Computed values

DFT (r2SCAN) run on orthorhombic Al3B2As5(100) [#44], 3.7 Å slab finished: surface energy per unit area = 0.62 J m-2
SG4 run on orthorhombic In3Pt2Sr(110) [#63], 6.7 Å slab (remark: doubtful: it includes the strain energy of another functional's geometry) finished: surface energy per unit area = 0.83 J m-2
DFT (LDA) run on tetragonal PbCa4Te5(100) [#139], 9.0 Å slab (remark: doubtful: it includes the strain energy of another functional's geometry) finished: surface energy per unit area = 0.70 J m-2
r2SCAN+SOC run on fluorite-type Sn2Pt(110), 11.4 Å slab finished: surface energy per unit area = 0.66 J m-2
hybrid DFT (HSE06) run on Cu3Au-type Cu3Pd(311), 4.4 Å slab (remark: doubtful: it includes the strain energy of another functional's geometry) finished: surface energy per unit area = 1.56 J m-2
r2SCAN-L run on Ir2Rh7 [P-31m], (11-20) surface, 9.3 Å film (remark: doubtful: it includes the strain energy of another functional's geometry) finished: surface energy per unit area = 2.40 J m-2
SevenNet-l3i5 (machine-learned potential) run on tetragonal Al4ZnNi(110) [#141], 8.2 Å slab finished: surface energy per unit area = 1.12 J m-2
DFT (PBEsol) run on rhombohedral Sc2PBi(11-20) [#166], 9.5 Å slab finished: surface energy per unit area = 1.27 J m-2
MACE-MPA-0 (machine-learned potential) run on hexagonal Zn3PdPt2Zr3(10-10) [#189], 6.2 Å slab finished: surface energy per unit area = 1.82 J m-2
MACE-MPA-0 (machine-learned potential) run on orthorhombic Rh2CaB2(010) [#70], 9.2 Å slab finished: surface energy per unit area = 1.61 J m-2
PET-OMAD-S (machine-learned potential) run on Ti3SiC [Pnma], (001) surface, 17.6 Å film finished: surface energy per unit area = 2.30 J m-2
DFT (PBEsol) run on monoclinic PbO2(110) [#12], 8.8 Å slab finished: surface energy per unit area = 1.05 J m-2
DFT (LDA) run on BaV2CoO8 [P-3], (10-10) surface, 13.4 Å film (remark: doubtful: it includes the strain energy of another functional's geometry) finished: surface energy per unit area = 0.49 J m-2
hybrid DFT (HSE06) run on orthorhombic PdRb2F3Br(110) [#38], 3.6 Å slab (remark: doubtful: the cells may differ in a second way, such as a distortion that only some of them made, so their differences needn't come from the stated change) finished: surface energy per unit area = 0.11 J m-2
hybrid DFT (HSE06) run on tetragonal AlAu(001) [#129], 5.3 Å slab (remark: doubtful: it includes the strain energy of another functional's geometry) finished: surface energy per unit area = 0.86 J m-2
DFT (PBEsol) run on trigonal Mn6CN2(11-20) [#162], 7.1 Å slab finished: surface energy per unit area = 2.73 J m-2